- the reaction IrF6* → IrF5* + F* on Ir(111) precovered with 5.8 CO per nm², 1.03 nm² cell: rev-vdW-DF2 stretched Ir-F bond length in the TS geometry (bond breaking) 2.64 angstrom, magnitude of the TS imaginary frequency with the slab atoms held fixed 103 cm-1, transition-state net Bader charge of the adsorbate -1.48 e, zero-point energy contribution to the forward activation barrier -0.01 eV